Computed values

BaGa2Si2O8 (C2/c), N on O's site, site 8f at 0.14 0.12 0.73, in the growth that favours it most by r2SCAN with HSE06 band edges => formation energy with Fermi level at valence band top (charge +1) 1.19 eV, formation energy with Fermi level at valence band top (charge 0) 2.62 eV, formation energy with Fermi level at valence band top (charge -1) 5.77 eV
Bi2TeO6(110) (Cmce, No. 64), top layer O, then Bi by DFT (r2SCAN) => filled surface states above valence top 0.15 eV, tensile surface stress averaged over directions -2.3 N/m
TaCrP (Pnma), (100) surface, ending in P over Cr by DFT (r2SCAN) => surface energy 2.37 J/m²
T2-phase Ta5GeB2(101), top layer a half-occupied layer of Ta, then Ta and B by DFT (r2SCAN) => surface energy 3.42 J/m²
Ni3Pt0.75Al0.25 (Pm-3m, No. 221), configurationally random alloy by DFT (r2SCAN) => formation energy -0.15 eV per atom
alpha-quartz SiO2 (P3221), S on O's site next to interstitial F by PBE0 => transition level above valence band (+1/0) 2.69 eV, transition level above valence band (0/-1) 4.10 eV
AlN, O_{N}-N_{i} complex by PBE0 (remark: the host may rearrange around O_N–N_i(+1)) => binding energy (positive if they attract) (O_N(+1) + N_i(0) → O_N–N_i(+1)) 0.30 eV
Y2Sc3Rh2 (C2/m), (010) surface, ending in Y2Sc3Rh2 over Y2Sc3Rh2 by DFT (r2SCAN) => tensile surface stress averaged over directions 1.6 N/m
Bi3RuO7(111) (C2221, No. 20), top layer O (out of Bi2O), then O, from the bulk band edges by DFT (r2SCAN) => ionization energy 5.37 eV
MnFe4Si3(011) (Amm2, No. 38), top layer 2 Si, then 2 Fe and Fe by DFT (r2SCAN) => work function 4.91 eV
Cu2CdSiSe2S2 (C2, No. 5), P_{Si} by r2SCAN with HSE06 band edges => emission width at 300 K (hole capture at charge 0) 0.32 eV
Sr2AgZn7(100) (P-4m2, No. 115), top layer SrZn4, then SrAgZn3 by DFT (r2SCAN) => work function 3.49 eV